Calculated properties

crystal & symmetry & system & functional & result \\
\hline
tetragonal Ge3 Si1 & I$\bar{4}$2d, no. 122 & - & r2SCAN & length of lattice vector a 5.608 Å; lattice parameter c 11.22 Å \\
orthorhombic Cu$_2$GeSe$_3$ & - & Sb$_\text{Se}$ (next to 3 Cu and 1 Ge), 1 in every 15 substituted & r2SCAN & length of lattice vector a 3.985 Å; unit cell dimension b 11.82 Å; lattice parameter c 5.576 Å; mean dopant–neighbour distance over the 4 closest atoms 2.519 Å; volume change per atom 1.479 % \\